TaGaN2 (P3m1, #156) (in the TaAlN2 lattice) was studied in PBEsol, where its mean distance to the nearest neighbour equals 1.947 Å and its mean distance from the Ga site to its 4 nearest neighbours equals 1.911 Å.
copper indium diselenide (I-42d, #122) (in the CuInS2 lattice) was studied in PBEsol, where its mean distance to the nearest neighbour equals 2.329 Å and its mean distance from the Se site to its 4 nearest neighbours equals 2.387 Å.
Within PBEsol, Zn2STe (R3m, #160) (biaxially strained by +2.25% in the (0001) plane, cell otherwise fixed) is found to have a mean distance to the nearest neighbour of 2.428 Å, a shortest distance from S to its first shell of neighbours of 2.324 Å and a longest distance from S to its first shell of neighbours of 2.471 Å.
Within PBEsol, gamma-VH2 (Fm-3m) (-1.5% biaxial strain in the (001) plane, other dimensions held) is found to have a mean distance to the nearest neighbour of 1.785 Å, a shortest distance from H to its first shell of neighbours of 1.785 Å and a longest distance from H to its first shell of neighbours of 1.785 Å.
CaNi2 (Fd-3m, #227) (in the CaPd2 lattice) was studied in PBEsol, where its mean distance to the nearest neighbour equals 2.844 Å and its mean distance from the Ni site to its 6 nearest neighbours equals 2.690 Å.
Within PBEsol, Li2ZrN2 (P-3m1) (+2% uniaxial strain along [11-20], other dimensions held) is found to have a mean distance to the nearest neighbour of 2.106 Å, a shortest distance from N to its first shell of neighbours of 2.074 Å and a longest distance from N to its first shell of neighbours of 2.253 Å.
Within PBEsol, half-Heusler HfPtGe (under uniaxial strain of +2.4% in the [001] direction, other dimensions fixed) is found to have a mean distance to the nearest neighbour of 2.668 Å, a shortest distance from Pt to its first shell of neighbours of 2.668 Å and a longest distance from Pt to its first shell of neighbours of 2.668 Å.
Mo3NbN4 (P4/mmm, #123) (in the Ti3NbN4 lattice) was studied in r2SCAN, where its mean distance to the nearest neighbour equals 2.127 Å and its mean distance from the Mo site to its 6 nearest neighbours equals 2.139 Å.
ZrIr3 (Pm-3m, #221) (in the TaIr3 lattice) was studied in PBEsol, where its mean distance to the nearest neighbour equals 2.745 Å and its mean distance from the Zr site to its 12 nearest neighbours equals 2.745 Å.
Within PBEsol, TiOs (Pm-3m) (on the lattice of HfOs) is found to have a mean distance to the nearest neighbour of 2.793 Å and a mean distance from the Ti site to its 8 nearest neighbours of 2.793 Å.
B2 MgAg (biaxially strained by +4.5% in the (001) plane, cell otherwise fixed) was studied in PBEsol, where its mean distance to the nearest neighbour equals 2.930 Å, its shortest distance from Mg to its first shell of neighbours equals 2.930 Å and its longest distance from Mg to its first shell of neighbours equals 2.930 Å.
rubidium fluoride (Fm-3m, #225) (in the CsF lattice) was studied in PBEsol, where its mean distance to the nearest neighbour equals 2.979 Å and its mean distance from the Rb site to its 6 nearest neighbours equals 2.979 Å.